Calculated properties

Calculations on KSbSSe [Cm] with PBEsol yield an electron effective mass of 0.21 mₑ.